First-principles data

- antifluorite disodium selenide (110) surface, 4.8 Å thick: DFT-r2SCAN VBM depth below vacuum 4.56 eV
- InGa3C3 (11-20) surface (P-6m2), 3.4 Å thick: WC VBM depth below vacuum 4.52 eV
- SnSi2N4 (010) surface (P2_1/m), 7.6 Å thick: HSE06@PBE VBM depth below vacuum 6.41 eV
- Na3Ag2Cl5 (010) surface (Immm), 11.0 Å thick: PBE+D3(BJ) VBM depth below vacuum 5.14 eV